DFT results

1. triclinic O7 P4 S1 (P-1): r2SCAN+rVV10 theoretical minimum direct band gap 4.42 eV
2. monoclinic Ca7 Mg1 O16 V8 (C2/m): hybrid DFT (HSE06) theoretical band gap 3.18 eV
3. rhombohedral Cu12 Dy2 Ga5 (R-3m): DFT (r2SCAN) V/N 14.2 Å³ per atom
4. hexagonal Al3 Au2 Nd1 (P6/mmm): DFT (r2SCAN) E_f -0.69 eV per atom
5. orthorhombic neodymium orthochromite: r2SCAN+U+rVV10 density ρ 7.09 g/cm³, energy relative to the most stable decomposition products -132 meV per atom [measured: density 7.088 g/cm³ (perovskite, from unit-cell volume)]
6. rhombohedral Pd20 Te7(11-23) surface (R-3): DFT (r2SCAN) surface energy 0.94 J/m^2
7. cubic perovskite strontium metasilicate: DFT (r2SCAN) m*_DOS,e 0.34 m0, DOS effective mass md* for holes 4.28 m0, smallest splitting between the lowest and next conduction bands near the conduction band minimum 2.62 eV, electron effective mass in the lightest direction 0.34 m0, largest principal value of the conduction-band effective mass tensor 0.34 m0, magnitude of the exchange splitting of the conduction band edge 0.00 eV
8. rhombohedral Hg1 In4 P4 S1 (R3m): DFT (r2SCAN) density ρ 5.25 g/cm³, energy relative to the most stable decomposition products 20 meV per atom, cohesive energy Ec 3.02 eV per atom